Simulation summary

When an Ag2CdGeSe3Te(010) slab (space group Cm, #8) (8.4 Å film) is calculated with GGA-PBEsol, the surface energy is 0.35 J/m².

When a gallium monoxide(110) slab (space group Imm2, #44) (8.6 Å film) is calculated with r²SCAN, the surface energy is 2.10 J/m².